Task: estimate the harmonic transition-state theory on RPBE//rev-vdW-DF2 result for the reaction CH3OH* → CH3O* + H* on Mo(110) precovered with 8.0 O per nm² (1.12 nm² cell) (remark: any barrier to entering the layer is left out).
Answer: log10 of the reaction probability per collision from the gas (300 °C, if the layer doesn't block it) -7.4

Task: estimate the harmonic transition-state theory on optB88-vdW//rev-vdW-DF2 result for dissociation of adsorbed Ru(acac)2(CO)2 into Ru(acac)(CO)2* and acac* on ruthenium(0001) bearing a CO precoverage of 5.7 nm⁻² (1.59 nm² cell, acac: acetylacetonate) (remark: the same calculation in rev-vdW-DF2 missed its lab check on clean surfaces' barriers; a lower path may have been missed; any barrier to entering the layer is left out; DFT didn't follow the whole path; may be too fast, as any rise to the separated fragments isn't counted).
Answer: log10 of the reaction probability per collision from the gas (300 °C, if the layer doesn't block it) 0.0

Task: estimate the harmonic transition-state theory on r2SCAN+rVV10//rev-vdW-DF2 result for the reaction Ir(hfac)(CO)2* → Ir(hfac)(CO)* + CO* on Ir(111) precovered with 7.4 Si per nm² (1.61 nm² cell, hfac: hexafluoroacetylacetonate) (remark: the same calculation in rev-vdW-DF2 missed its lab check on clean surfaces' barriers; the barrier may be too high, as the path starts above the reactants' lowest state; may be too fast, as any rise to the separated fragments isn't counted).
Answer: log10 of the reaction probability per collision from the gas (300 °C) 0.0